First-principles data

With r²SCAN+SOC, we obtain for electron carriers in Y$_4$N$_2$Se$_2$S in C2/m a Seebeck coefficient at 600 K (doping 1e+18 per cm³) of -649 μV/K, a Seebeck coefficient at 600 K (doping 1e+19 per cm³) of -450 μV/K, a Seebeck coefficient at 600 K (doping 1e+20 per cm³) of -252 μV/K and a Seebeck coefficient at 600 K (doping 1e+21 per cm³) of -63 μV/K.